Computed values

With DFT-r2SCAN, we obtain for BaAu2P4 (Fddd) an electron m* (∥ b) of 0.31 m₀, an electron mass parallel to the a-axis of 0.41 m₀ and an effective mass of electrons along the crystallographic c axis of 0.60 m₀. Calculations on trigonal Ra3Fe2AmO9 (P-3m1, no. 164) with r2SCAN+U yield a m_e* in the ab plane of 12 m₀. Calculations on high quartz (silica) with DFT-r2SCAN yield a m_e* in the ab plane of 0.54 m₀ and an effective mass of electrons along the crystallographic c axis of 0.52 m₀. Experiment gives SiO2 (amorphous) an electron mass of 0.5 m_e (film, tunnelling effective mass, thermally grown thin oxide, Fowler-Nordheim tunnelling). Calculations on tetragonal Cs2AgHCl6 (P4_2/mnm, no. 136) with r2SCAN+rVV10 yield a m_e* in the ab plane of 2.3 m₀ and an effective mass of electrons along the crystallographic c axis of 1.1 m₀. With DFT-r2SCAN, we obtain for monoclinic Ca2ScSbO6 (P2_1/m, no. 11) an effective electron mass at 14° to the [10−1] direction of 0.49 m₀, an effective electron mass at 16° to the [101] direction of 0.59 m₀ and an electron m* (∥ b) of 0.64 m₀. Calculations on monoclinic LiNpCl6 (C2/m, no. 12) with r2SCAN+rVV10 yield an effective mass of electrons at an angle of 3° to the crystallographic c axis of 6.2 m₀ and an electron m* (∥ b) of 46 m₀. Calculations on C9H17NO2 (P-1) with r2SCAN+rVV10 yield an effective electron mass at 21° to the b* axis of 8.0 m₀, an electron effective mass at 9° from the a axis of 13 m₀ and an effective electron mass at 10° to the [1−1−1] direction of 23 m₀. Calculations on orthorhombic Ba2CaTe3 (Fddd, no. 70) with r2SCAN+rVV10 yield an electron m* (∥ b) of 0.37 m₀, an electron mass parallel to the a-axis of 0.38 m₀ and an effective mass of electrons along the crystallographic c axis of 0.41 m₀. With r2SCAN+rVV10, we obtain for monoclinic Ba7Fe6S14 (C2/c, no. 15) an electron effective mass at 6° from the a axis of 17 m₀ and an electron m* (∥ b) of 21 m₀. With r2SCAN+U, we obtain for rhombohedral YScCr2O6 (R3, no. 146) a m_e* in the ab plane of 3.6 m₀ and an effective mass of electrons along the crystallographic c axis of 3.5 m₀. With r2SCAN+rVV10, we obtain for C20H26Cl4F2N8P4 (P-1) an effective electron mass at 15° to the [01−1] direction of 5.5 m₀, an effective electron mass at 4° to the [111] direction of 10 m₀ and an effective electron mass at 23° to the [1−10] direction of 28 m₀. With r2SCAN+rVV10, we obtain for triclinic C8H11ClCuN2O3S (P-1, no. 2) an effective mass of electrons at an angle of 4° to the crystallographic c axis of 13 m₀ and an electron effective mass at 4° from the a axis of 43 m₀.